DFT results

When monoclinic HfO2, space group P21/c, with Sc on 6.25% and V on 6.25% of cation sites (stress-free, Hf28Sc2V2O64 SQS supercell, one configuration) is calculated with r2SCAN (remark: not checked against measurements), the calculated bandgap energy (counting any defect levels) is 2.06 eV. When AlN, layered hexagonal, buckling suppressed by constraint, cation-site dopants In (4.17%) and Gd (4.17%) (stress-free, Al44In2Gd2N48 SQS supercell, one configuration) is calculated with HSE06 on r2SCAN+rVV10 geometries (remark: this method missed its lab check; 4f levels left out), the calculated bandgap energy (counting any defect levels) is 3.97 eV.